Calculated properties

* Zn2Ru2YC (P4/mmm): HSE06 calculated VBM–CBM gap 0.00 eV
* alpha-PbO (P4/nmm), (110) biaxial strain, ε = -1.5%: HSE06 calculated VBM–CBM gap 1.73 eV [experiment: unstrained PbO (litharge (α, tetragonal), P4/nmm): band gap 1.9 eV]